Simulation summary

GGA-PBE predicts that PtRu<sub>2</sub>(010) surface (Immm) (5.7 Å thin film) has a mean NN distance of 2.643 Å, a geometric slab thickness excluding atomic radii of 3.800 Å and a minimum nearest-neighbour distance of 2.612 Å. GGA-PBEsol predicts that wurtzite MgTe(10-10) surface (11.9 Å thin film) has a mean NN distance of 2.738 Å, a geometric slab thickness excluding atomic radii of 9.760 Å and a minimum nearest-neighbour distance of 2.668 Å. GGA-PBEsol gives AlGa<sub>2</sub>P<sub>3</sub>(100) surface (I-4m2) (3.9 Å thin film) a mean NN distance of 2.287 Å, a geometric slab thickness excluding atomic radii of 3.388 Å and a minimum nearest-neighbour distance of 2.281 Å. GGA-PBE gives CrN<sub>3</sub>Ti<sub>2</sub>(010) surface (Immm) (6.3 Å thin film) a mean NN distance of 2.047 Å, a geometric slab thickness excluding atomic radii of 4.344 Å and a minimum nearest-neighbour distance of 1.971 Å.